compound & symmetry & system & method & remark & PAW-sphere p spin population of the atom [electrons] \\
\hline
AlN (aluminium nitride) & - & lithium dopant on an aluminum site neighboring a scandium dopant on an aluminum site (Li$_\text{Al}$–Sc$_\text{Al}$), charge -1, spin 1/2, about Cs symmetry, nucleus: N with 4 Al at 1.89 to 1.91 Å, 2.89 Å from the atom with the most spin, mean of 2 alike & hybrid DFT (HSE06) & - & 0.030 \\
MgO (magnesia) & - & boron dopant on a magnesium site neighboring the magnesium vacancy (B$_\text{Mg}$–V$_\text{Mg}$), charge 0, spin 1/2, about Cs symmetry, nucleus: O with 5 Mg at 2.13 to 2.23 Å, with the most spin & hybrid DFT (HSE06) & HSE06, which gave the structure, may spread the hole too far & 0.620 \\
monoclinic hafnium dioxide & - & fluorine dopant on an oxygen site neighboring a tin dopant on a hafnium site (F$_\text{O}$–Sn$_\text{Hf}$), charge 0, spin 1/2, on the O site with 3 Hf at a mean 2.08 Å, about C1 symmetry, nucleus: O with 2 Hf at 2.01 to 2.10 Å and 1 Sn at 2.05 Å, 2.05 Å from the atom with the most spin & hybrid DFT (HSE06) & this charge is never the stable one & 0.056 \\
θ-aluminium oxide & C2/m, No. 12 & interstitial hydrogen neighboring interstitial hydrogen (H$_\text{i}$–H$_\text{i}$), charge +1, spin 1/2, about C1 symmetry, nucleus: O with 3 Al at 1.74 to 1.83 Å, 2.46 Å from the atom with the most spin & hybrid DFT (HSE06) & this charge is never the stable one & 0.032 \\
monoclinic zirconium oxide & - & nitrogen dopant on an oxygen site neighboring a niobium dopant on a zirconium site (N$_\text{O}$–Nb$_\text{Zr}$), charge +1, spin 1/2, on the O site with 3 Zr at a mean 2.09 Å, about C1 symmetry, nucleus: N with 1 Nb at 2.02 Å and 2 Zr at 2.19 to 2.25 Å, part of the defect and with the most spin & hybrid DFT (HSE06) & this charge is never the stable one & 0.519 \\
β-gallia & - & indium dopant on a gallium site neighboring a magnesium dopant on a gallium site (In$_\text{Ga}$–Mg$_\text{Ga}$), charge 0, spin 1/2, on the Ga site with 6 O at a mean 2.00 Å and the Ga site with 6 O at a mean 2.00 Å, about C1 symmetry, nucleus: O with 3 Ga at 1.84 to 1.96 Å, 3.05 Å from the atom with the most spin & hybrid DFT (HSE06) & - & 0.018 \\
alpha-quartz silicon dioxide & P3$_{2}$21, No. 154 & hafnium dopant on a silicon site neighboring interstitial copper (Hf$_\text{Si}$–Cu$_\text{i}$), charge +2, spin 1/2, about C1 symmetry, nucleus: O with 1 Si at 1.67 Å, 1 Cu at 1.89 Å and 1 Hf at 2.02 Å, 1.89 Å from the atom with the most spin & hybrid DFT (HSE06) & - & 0.053 \\
GaN (gallium(III) nitride) & - & rhodium dopant on a gallium site (Rh$_\text{Ga}$), charge 0, spin 1, about C3v symmetry, nucleus: N with 4 Ga at 1.94 to 1.95 Å, 4.93 Å from the atom with the most spin, mean of 6 alike & hybrid DFT (HSE06) & - & 0.007 \\
HfZrO$_{4}$ (hafnium zirconate) & Pc, No. 7 & aluminum dopant on a zirconium site neighboring a gallium dopant on a hafnium site (Al$_\text{Zr}$–Ga$_\text{Hf}$), polar orthorhombic phase, Hf and Zr in alternate (001) planes, charge -1, spin 1/2, about C1 symmetry, nucleus: O with 2 Zr at 2.01 to 2.24 Å and 1 Hf at 2.13 Å, 2.63 Å from the atom with the most spin & hybrid DFT (HSE06) & this charge is never the stable one & 0.049 \\
A-type lanthanum(III) oxide & - & fluorine dopant on an oxygen site neighboring the oxygen vacancy (F$_\text{O}$–V$_\text{O}$), charge -2, spin 3/2, on the O site with 6 La at a mean 2.73 Å and the O site with 4 La at a mean 2.39 Å, about Cs symmetry, nucleus: O with 4 La at 2.30 to 2.43 Å, 2.43 Å from the atom with the most spin, mean of 2 alike & hybrid DFT (HSE06) & the ground state is unsure & 0.023 \\
hexagonal germanium oxide & - & aluminum dopant on a germanium site neighboring a fluorine dopant on an oxygen site (Al$_\text{Ge}$–F$_\text{O}$), charge -1, spin 1/2, about C1 symmetry, nucleus: O with 2 Ge at 1.73 to 1.79 Å, 1.79 Å from the atom with the most spin, the lower in isotropic coupling's size of 2 such & hybrid DFT (HSE06) & this charge is never the stable one & 0.070 \\